nickel monoaluminide in Pm-3m, cubic, in tension along [111], other stresses relaxed; r2SCAN; strain energy (at 1% tensile strain): 1.1 meV/atom; strain energy (at 2.5% tensile strain): 6.7 meV/atom; strain energy (at 5% tensile strain): 24.8 meV/atom; strain energy (at 7.5% tensile strain): 51.7 meV/atom; strain energy (at 10% tensile strain): 85.1 meV/atom; strain energy (at 12.5% tensile strain): 123.1 meV/atom
silicon in Fd-3m, cubic, in tension along [110], other stresses relaxed; r2SCAN; strain energy (at 30% tensile strain): 523.1 meV/atom; strain energy (at 31.2% tensile strain): 549.6 meV/atom; strain energy (at 32.5% tensile strain): 573.6 meV/atom
aluminum nitride in P63mc, hexagonal, ordered alloy with Ge substituting for 1 of 8 Al atoms, wurtzite structure, neutral Al7GeN8 cell of symmetry P3m1, in tension along [0001], other stresses relaxed; r2SCAN (remark: run without spin, though a magnetic state lies lower at the highest stress); strain energy (at 13.8% tensile strain): 159.2 meV/atom; strain energy (at 14.4% tensile strain): 171.7 meV/atom; strain energy (at 14.7% tensile strain): 173.2 meV/atom
titanium nitride in Fm-3m, cubic, in compression along [100], other stresses relaxed; r2SCAN (remark: past the first instability in r2SCAN); strain energy (at 26% compressive strain): 3382.0 meV/atom; strain energy (at 28% compressive strain): 4158.1 meV/atom; strain energy (at 30% compressive strain): 5004.7 meV/atom
gallium nitride in P63mc, hexagonal, ordered alloy with Al substituting for 1 of 6 Ga atoms, wurtzite structure, neutral Ga5AlN6 cell of symmetry P31m, in tension along [0001], other stresses relaxed; r2SCAN; strain energy (at 13.6% tensile strain): 200.2 meV/atom; strain energy (at 15% tensile strain): 235.4 meV/atom; strain energy (at 17.5% tensile strain): 289.7 meV/atom
gallium(III) oxide in C2/m, monoclinic, β-gallia-type structure, axes b < c < a, β = 104°, in shear on (001) along [010], other stresses relaxed; r2SCAN; strain energy (at 14% shear strain): 22.2 meV/atom